DFT results

Zn₄HgS₃Se₂ (Imm2) / PBEsol (remark: without LO-TO splitting) / highest zone-center phonon frequency 307 cm⁻¹
InAl5As4Bi2 (P3m1) / PET-OMAD-S (machine-learned potential) (remark: without LO-TO splitting) / highest zone-center phonon frequency 353 cm⁻¹
Si₂H₂Cl₄ (P2₁/c), at a pressure of 2 GPa / rVV10 (remark: without LO-TO splitting) / highest zone-center phonon frequency 2253 cm⁻¹
ThSi2-type YSi2 (I41/amd) / PET-OMat-S (machine-learned potential) (remark: without LO-TO splitting) / highest zone-center phonon frequency 392 cm⁻¹
CrNb₂TaN₄ (R3m) / PET-OMat-S (machine-learned potential) (remark: without LO-TO splitting) / highest zone-center phonon frequency 613 cm⁻¹
La₆P₂SbAs₃ (Cm) / PET-OMat-S (machine-learned potential) (remark: without LO-TO splitting) / highest zone-center phonon frequency 231 cm⁻¹
Be₅Hg₂S₇ (I-4m2) / r2SCAN (remark: without LO-TO splitting) / highest zone-center phonon frequency 629 cm⁻¹
Cd₃HgSe₂Te₂ (R3m) / Stillinger-Weber (force field) (remark: without LO-TO splitting) / highest zone-center phonon frequency 241 cm⁻¹
RuPu (Pm-3m), uniaxial strain ε = +1.6% along [110] / PET-OMat-S (machine-learned potential) (remark: without LO-TO splitting) / highest zone-center phonon frequency 119 cm⁻¹
Hf₃Fe₂Si₄ (C2/m) / PET-OMat-S (machine-learned potential) (remark: without LO-TO splitting) / highest zone-center phonon frequency 465 cm⁻¹
Zn₂Cd₃Se₄Te (R3m) / Stillinger-Weber (force field) (remark: without LO-TO splitting) / highest zone-center phonon frequency 312 cm⁻¹
Pt₇Hf (Fm-3m) / PET-OMAD-S (machine-learned potential) (remark: without LO-TO splitting) / highest zone-center phonon frequency 187 cm⁻¹